Computed values

At the r²SCAN+rVV10 level, an O vacancy near the interface of SiO2 on relaxed Si0.25Ge0.75(001) (5.4 Å into the amorphous SiO2 from interface 1, total charge 0, reaction: Si-Si + H2 → Si-H + H-Si) (remark: one path at one site in one model; may include a change elsewhere in the stack; not checked against measurements) shows a forward barrier of 2.14 eV, a reverse barrier of 3.18 eV and a reaction energy (final less initial state) of -1.04 eV.
According to r²SCAN+rVV10, a near-interface As dangling bond back-bonded to one Al, one Ga and one In in Al₂O₃/As-terminated In₀.₅Ga₀.₅As(001) (1.0 Å into the In0.5Ga0.5As from interface 2, the lower As-terminated (001) face of In0.5Ga0.5As against Al2O3, total charge 0, reaction: As-H + NH3 → As-NH2 + H2) (remark: one path at one site in one model; not checked against measurements) has a forward barrier of 2.30 eV, a reverse barrier of 0.92 eV and a reaction energy (final less initial state) of 1.37 eV.
According to r²SCAN+rVV10, a Si dangling bond (backed by two Si and one Ge, a model of the Pb1 centre) near the interface of SiO₂ on Si₀.₇₅Ge₀.₂₅(001) strained to the silicon lattice (1.0 Å into the Si0.75Ge0.25 from interface 1, total charge 0, reaction: Si-H + HCl → Si-Cl + H2) (remark: one path at one site in one model; not checked against measurements) has a forward barrier of 1.11 eV, a reverse barrier of 0.92 eV and a reaction energy (final less initial state) of 0.19 eV.
At the HISS level, a Si dangling bond (backed by three Si, a centre of the Pb family) near the interface of HfO₂/SiO₂ on a Si(110) substrate (0.8 Å into the Si from interface 4, the lower (110) face of Si against SiO2, total charge 0, reaction: Si• + H2 → Si-H + H) (remark: one path at one site in one model; the released atom ends up bonded, not free; the same calculation in HSE06 missed its lab check) shows a forward barrier of 0.80 eV, a reverse barrier of 0.85 eV and a reaction energy (final less initial state) of -0.05 eV.
According to r2SCAN, an N vacancy in the near-interface region of SiO₂ on polar-face GaN (0.7 Å into the GaN from interface 2, the N face, (000-1), of GaN against SiO2, total charge +2, reaction: H in the N vacancy → the vacancy + H on a nearby anion) (remark: one path at one site in one model; may include a change elsewhere in the stack; not checked against measurements) has a forward barrier of 1.54 eV, a reverse barrier of 1.87 eV and a reaction energy (final less initial state) of -0.33 eV.
At the HISS level, an O dangling bond (backed by two Al) near the interface of amorphous Al2O3 on monolayer MoS2 (2.1 Å into the amorphous Al2O3 from interface 2, total charge 0, reaction: O-H → bare O + H on a nearby anion) (remark: one path at one site in one model; not checked against measurements) shows a forward barrier of 1.52 eV, a reverse barrier of 0.49 eV and a reaction energy (final less initial state) of 1.03 eV.
According to RPBE, a Ge dangling bond (backed by three O) near the interface of GeO2 on Ge(001) (3.7 Å into the amorphous GeO2 from interface 2, total charge 0, reaction: Ge-H + NH3 → Ge-NH2 + H2) (remark: one path at one site in one model; the bonds that change differ from those named; more than one step, with one saddle converged; not checked against measurements) has a forward barrier of 1.48 eV.
According to HSE06, a C DB backed by three Si atoms near the interface of SiO₂ with the polar faces of 4H-SiC, interface model 4 (0.7 Å into the 4H-SiC from interface 2, the C face, (000-1), of 4H-SiC against SiO2, total charge 0, reaction: C• + H2 → C-H + H) (remark: one path at one site in one model; this method missed its lab check) has a forward barrier of 0.40 eV, a reverse barrier of 0.34 eV and a reaction energy (final less initial state) of 0.06 eV.
At the RPBE level, a Si dangling bond (backed by two Si and one Ge, a centre of the Pb family) near the interface of SiO₂ on Si₀.₅Ge₀.₅(001) strained to the silicon lattice (0.9 Å into the Si0.5Ge0.5 from interface 1, total charge 0, reaction: Si-H → bare Si + H on a nearby anion) (remark: one path at one site in one model; the same calculation in HSE06 missed its lab check) shows a forward barrier of 1.80 eV, a reverse barrier of 0.03 eV and a reaction energy (final less initial state) of 1.77 eV.
According to r2SCAN, a near-interfacial regular Hf-O bond in model 2 of the amorphous HfO₂/SiO₂ stack, both layers being amorphous (0.9 Å into the amorphous HfO2 from interface 1, total charge 0, reaction: among the atoms of Hf-O + H2, a step that breaks Hf-O and H-H and forms Hf-O, Hf-H, Hf-O and O-H) (remark: one path at one site in one model; a more direct path may be much lower; may include a change elsewhere in the stack; not checked against measurements) has a forward barrier of 0.63 eV.
At the HSE06 level, a Si dangling bond (backed by three Si, a centre of the Pb family) near the interface of model 3 of the SiO₂/Si(001) interface (0.9 Å into the Si from interface 1, total charge 0, reaction: Si-H + H2O → Si-OH + H2) (remark: one path at one site in one model; the reactants have a lower arrangement; not checked against measurements) shows a forward barrier of 1.29 eV and a reaction energy (final less initial state) of -0.47 eV.
According to r2SCAN, an In dangling bond (back-bonded to two P and one O) near the Al₂O₃/In-terminated InP(001) interface (0.4 Å into the InP from interface 2, the lower cation-terminated (001) face of InP against Al2O3, total charge +1, reaction: In-H + H on an anion → bare In + H2) (remark: one path at one site in one model; not checked against measurements) has a forward barrier of 0.65 eV, a reverse barrier of 0.31 eV and a reaction energy (final less initial state) of 0.34 eV.
According to RPBE, V_O near the interface of amorphous SiO₂ deposited on monolayer MoS₂ (8.0 Å into the amorphous SiO2 from interface 1, total charge 0, reaction: Si-Si + a free H atom → Si• + H-Si, or a bridge of H) (remark: one path at one site in one model; may include a change elsewhere in the stack; the start is hardly a minimum; not checked against measurements) has a forward barrier of 0.00 eV and a reaction energy (final less initial state) of -2.03 eV.
According to HISS, V_O near the interface of orthorhombic Hf₀.₅Zr₀.₅O₂ with its (100) face on amorphous SiO₂ (0.3 Å into the orthorhombic Hf0.5Zr0.5O2 from interface 2, total charge 0, reaction: the O vacancy + H2 → 2 H on its cations) (remark: one path at one site in one model; an end point may not be fully relaxed; not checked against measurements) has a forward barrier of 0.85 eV, a reverse barrier of 1.63 eV and a reaction energy (final less initial state) of -0.77 eV.
According to HISS, a •N≡Si2Ga center near the Si₃N₄ interface with polar Al₀.₂₅Ga₀.₇₅N surfaces (1.5 Å into the amorphous Si3N4 from interface 1, the metal face, (0001), of Al0.25Ga0.75N against Si3N4, total charge 0, reaction: N-H + H′2 → N-H′ + HH′) (remark: one path at one site in one model; not checked against measurements) has a forward barrier of 1.61 eV, a reverse barrier of 1.61 eV and a reaction energy (final less initial state) of 0.00 eV.
According to r²SCAN+rVV10, a Si dangling bond (backed by two Ge and one O) near the interface of HfO2/SiO2 on Si0.75Ge0.25(001) strained to Si (0.4 Å into the Si0.75Ge0.25 from interface 4, the lower (001) face of Si0.75Ge0.25 against SiO2, total charge 0, reaction: Si• + HF → Si-F + H) (remark: one path at one site in one model; the released atom ends up bonded, not free; an end point may not be fully relaxed; more than one step, with one saddle converged; the path dips below its start; not checked against measurements) has a forward barrier of 1.52 eV.